Formula; Space group; Case; Functional; Remark; Energy of substitution [eV]
Hf4TaS6Te4; P-3m1; Cl substituting for Te (site 2 of 2), 1 in 16; r²SCAN+D3(BJ); -; -1.33
indium gallium aluminum arsenide In2GaAl2As5; #8; Se(As) defect (next to 1 Al and 3 In), 1 in 15; vdW-DF-cx; -; 0.00
Hf2V2GeSi; #99; Mo(V) defect, 1 in 8; DFT (r2SCAN); doubtful: it includes the strain energy of another functional's geometry; 0.20
NbWS2Se2; #156; P(Se) defect (next to 3 Nb), 1 in 8; DFT (LDA); doubtful: it includes the strain energy of another functional's geometry; 1.56